Simulation summary

r2SCAN+rVV10+SOC predicts that TaVGa2 in Pm (remark: doubtful: it includes the strain energy of another functional's geometry) has a mixing enthalpy with respect to Cmcm TaGa and Cmcm VGa of 92.18 meV atom⁻¹.